Computed values

gaseous AlMe2(OH), name: hydroxodimethylaluminium by ωB97M-V//ωB97X-D3(BJ) (remark: the ion is at best metastable) -> Al 3p character of the added electron's orbital in the geometry-optimised anion 41 %, Al 3s character of the added electron's orbital in the geometry-optimised anion 17 %, H 1s character of the added electron's orbital in the geometry-optimised anion 7 %, O 2p character of the added electron's orbital in the geometry-optimised anion 4 %, fraction of the excess-electron orbital not spanned by the occupied free-atom shells at the anion equilibrium geometry 24 %, RMS orbital radius of the additional electron in the relaxed negative ion 2.7 Å
clean (100) surface of TiN, tricarbonyl(trimethylenemethane)ruthenium adsorbed on a full inhibitor layer of 1-hexyne (bound by BuCCH → C6H9* + ½ H2; 5.6 per nm²), less one molecule per cell,, 1.78 nm² slab cell, gas phase at 10 Pa by transition-state theory on optB88-vdW//r²SCAN+rVV10 (remark: not checked against measurements; with estimated vibrations) -> common logarithm of the fraction of sites occupied by the intact molecule at equilibrium at 250 °C, disregarding reactions -7.4
In-Ga-Zn oxide (amorphous, 2:1:2 metal atomic ratio), O atom (bonded to 1 In, 1 Ga and 2 Zn; 2.82 Å from the defect) at an O vacancy (charge +2; the missing O was bonded to 2 In and 1 Zn; nearest metals In at 2.3 Å, In at 2.4 Å, Zn at 2.8 Å, In at 2.8 Å and In at 3.1 Å) by r2SCAN meta-GGA (remark: such values missed their lab check; a learned potential made the glass) -> oxygen-17 quadrupolar coupling C_Q 2.41 MHz, asymmetry parameter of the nuclear quadrupole interaction 0.75
zinc-blende AlP (space group F-43m), B(Al) center, neutral charge state by r²SCAN + T-matrix (remark: not checked against measurements) -> ν_res for phonon scattering 6.6 THz
amorphous In-Ga-Zn oxide (In:Ga:Zn = 1:4:1), Ga atom (bonded to 5 O; 3.03 Å from the defect) at an O vacancy holding one H (charge -1; as H on metal; the missing O was bonded to 1 In and 2 Ga; nearest metals Ga at 1.4 Å, In at 1.9 Å, Ga at 2.1 Å, In at 3.4 Å and Ga at 3.5 Å) by HSE06 on r²SCAN geometries (remark: such values missed their lab check; a learned potential made the glass; metals trap two of the electrons, and in HSE06 such forms are almost never as stable as charge +1) -> C_Q(⁷¹Ga) -8.2 MHz
F-segregated Mo(110)/3C-SiC(111) coincidence interface, Si-terminated, solute at the most stable interstitial site, one per 0.84 nm², 6:5 coincidence cell, 19.5° rotation, SiC strained by 2.3% and 0.2% by r2SCAN meta-GGA (remark: not checked against measurements; an idealized interface, with no sites tried inside the SiC) -> solute segregation energy, referenced to a substitutional site in bulk Mo (negative values favour segregation) -2.75 eV
WF6 adsorbed on hydroxylated monoclinic HfO2(-111), with 2.3 terminal OH, 2.3 bridging OH and 2.3 H2O per nm², molecular adsorbate, areal density 0.76 nm⁻² by RPBE-D3//r²SCAN+rVV10 (remark: not checked against measurements; a bond of the surface opens) -> adsorption energy (negative if bound) -1.28 eV
θ-TaN(0001), with a full layer of NH in the places of the next N, H2 adsorbed, in-plane cell area 0.89 nm² by r²SCAN+rVV10 -> d_min(H_mol–H_surf) 2.27 Å, adsorbate net charge from Bader analysis 0.00 e
hydrogen-terminated germanium (110) with one Ge-H bond per top-layer atom, etch step (*Ge)(*GeH)2GeH + HCl(g) → (*Ge)(*GeH)2GeCl + H2(g) (HCl replacing H), A_cell = 1.36 nm² by HSE06-D3(BJ)//r²SCAN+rVV10 (remark: r2SCAN+rVV10 missed its lab check on barriers) -> reaction barrier measured from the adsorbed initial state 1.39 eV, relative TS energy (separated reactants = 0) 1.21 eV
bare RuAl (110) substrate, Si atom (bonded to H and 3 N) of intact adsorbed SiH(NMe2)3, adsorbate coverage of 1.00 per nm² by r²SCAN+rVV10 (remark: at best metastable, as a reacted form is lower) -> bond length d(Si-H) 1.47 Å, shortest Si–N bond length 1.72 Å, largest bond length d(Si–N) 1.79 Å, height h above the top non-H atom of the adsorbate-free slab 3.0 Å
F⁻ + HfF(NH3) dissociation channel of the weakly bound gas-phase adduct HfF2(NH3)⁻ by ωB97M-V//ωB97X-D3(BJ) (remark: not checked against measurements) -> dissociation energy D_0 3.55 eV
thermal ALD of Mo on Mo(110) from MoH2(EtCp)2, then HI, then H2, doses: 10 Pa for 2 s then 100 Pa for 10 s then 100 Pa for 10 s, with 5 s purges by a mean-field microkinetic model on RPBE//rev-vdW-DF2 (worse than guessing on published processes) (remark: this model missed its lab check; the precursor already loosens a ligand as it lands; the model has no sink for the precursor's carbon, so any that stays limits growth; unlimited, CVD-like growth from an endless supply of gas, with solid Mo2C favoured; not yet steady) -> net number of Mo atoms deposited per unit area per cycle at 100 °C 0.19 atoms/nm²
*CH3C(CH)O + *O → *CH3C(C)O + *OH on Co(0001) by rev-vdW-DF2 (remark: not checked against measurements) -> ΔEr (each adsorbed species calculated separately) 0.44 eV
non-crystalline AlOF, reaction Al(C2H5)2* + F* + Zn(C2H5)2(g) → Al(C2H5)3* + ZnF(C2H5)(g) at a top Al atom (originally bonded to 4 F and 2 O), reconstructed surface, 1.39 nm² cell by r²SCAN+rVV10 (remark: not checked against measurements; a state may be metastable; one site of one small amorphous model) -> ligand-uptake reaction energy 3.26 eV
ionizing collision of an electron with a free SbCl3(PH3) molecule producing SbCl2(PH3) + Cl⁺ + 2e by r²SCAN-D4//ωB97X-D3(BJ) (remark: not checked against measurements) -> thermodynamic threshold energy at 0 K 16.43 eV
gaseous NC4H8, name: the neutral radical of the pyrrolidino ligand by B2GP-PLYP-D3(BJ)//ωB97X-D3(BJ) -> EA (adiabatic) 0.53 eV
reaction Sc(Me-amd)Cp2(g) + 5/2 [AlCl3]2(g) + 7 H2(g) → Al3Sc(s) + Al(Me-amd)Cl2(g) + AlCp(g) + CpH(g) + 13 HCl(g), Me-amd: N,N'-dimethylacetamidinate by ωB97M-V with measured sublimation enthalpies and rev-vdW-DF2's formation energy of the solid (remark: this method missed its lab check) -> enthalpy of reaction at 298 K 18.13 eV
the gas-phase reaction WCl5(NEtMe) → WCl5 + NEtMe by CCSD(T)//PBE0-D3(BJ) (remark: not checked against measurements; spin-orbit coupling is treated only roughly) -> ΔH_diss(298 K) of the bond 223.1 kJ/mol
aqueous Si-O scission with H2SO4 as the etching species (Si(OH)2F-OSi(OH)3 cluster for SiO2), reactants plus 3 explicit H2O, preformed etchant complex conc. 1 M, associative mechanism by r²SCAN-D4/SMD//B3LYP-D4 (remark: this method missed its lab check) -> Gibbs free energy barrier at 25 °C (largest rise from the reactants or any preceding minimum) 67.8 kJ/mol, per-bond log10 TST rate (rate in s⁻¹) for 1 M preassociated etchant at T = 25 °C 0.9
dissociative electron attachment to gas-phase RuOBr2 yielding O⁻ and RuBr2 by ωB97M-V//ωB97X-D3(BJ) (remark: not checked against measurements; unsure, as CCSD(T) disagrees; a ground state's spin is unsure) -> thermodynamic threshold energy at 0 K 2.62 eV
the reactant complex of the gas-phase oxidative addition Pt(CH3)2 + SiH2Cl2 → PtH(SiHCl2)(CH3)2, singlet by ωB97X-D3(BJ) -> scissile Si–H bond distance 1.48 Å, Mayer bond order of the reaction's scissile Si–H bond 0.93, Pt–Si distance (bond formed in the reaction) 2.41 Å, Mayer bond order of the new Pt–Si bond made by the reaction 0.58, Pt–H distance (bond formed in the reaction) 2.96 Å, Mayer bond order of the new Pt–H bond made by the reaction 0.00
amorphous ternary oxide containing indium and zinc in a mole ratio of 2 to 1, In atom (neighbours O at 2.07, 2.08, 2.11, 2.27 and 2.35 Å; nearest metal In at 2.94 Å; 2.29 Å from the defect) at an O vacancy (charge +1; the missing O was bonded to 4 In; nearest metals In at 2.0 Å, In at 2.3 Å, In at 2.4 Å, In at 2.8 Å and Zn at 3.7 Å) by HSE06 on r²SCAN geometries (remark: a learned potential made the glass; the structure isn't a minimum in HSE06; it may ionize in a larger cell; this form is never the stable one in HSE06) -> s-orbital spin population in the atom's PAW sphere 0.002 electrons, on-site p spin magnetisation within the PAW radius 0.003 electrons, d spin density integrated over the atom's PAW sphere 0.003 electrons
RuTaB (space group Pmma), r2SCAN-optimized geometry with lattice parameters b < c < a by DFT (PBEsol) -> average Fermi velocity 3.53 ×10⁵ m/s
surface-hydroxylated m-ZrO2(-111) (4.5 OH_br/nm²), surface O atom (bonded to H and Zr; accepting an H bond from O; 0.3 Å above the adsorbate-free surface's top heavy atom) beside intact adsorbed SiMe2(NMe2)2, adsorbate coverage of 0.75 per nm² by r²SCAN ΔSCF on r²SCAN+rVV10 geometries (remark: its lab check passed, but had no case like this; a bond of the surface opens) -> O 1s XPS binding energy referred to the vacuum level of the surface before adsorption and calibrated to a single measured peak 535.37 eV, ΔEB(O 1s) relative to the substrate line 0.70 eV, O 1s XPS shift due to initial-state effects, measured from the substrate's own peak -0.30 eV, final-state contribution to the O 1s core-level shift relative to the substrate peak 1.00 eV